First-principles data

## disilicon dinitride oxide (Si₂ON₂) in Cmc2₁, #36, substitutional phosphorus on the silicon site
DD-RSH-CAM results
remark: this charge state isn't settled
nearest-neighbour P–N distance, charge state -3: 1.74 Å
P dopant offset from the lattice site at q = -3: 0.59 Å